DFT results

## gaseous SbO2F⁻, doublet, anion of: fluorodioxoantimony
ωB97X-D3(BJ) results
E_ZPE: 0.165 eV

## gaseous SnH3(NEt2)⁻, doublet, anion of: (diethylamido)trihydridotin
ωB97X-D3(BJ) results
remark: the ion is at best metastable
E_ZPE: 4.225 eV

## gaseous SiH3(hmds), name: (bis(trimethylsilyl)amino)silane
ωB97X-D3(BJ) results
E_ZPE: 7.000 eV

## gaseous MoO2S⁺, doublet, cation of: dioxosulfidomolybdenum
ωB97X-D3(BJ) results
E_ZPE: 0.213 eV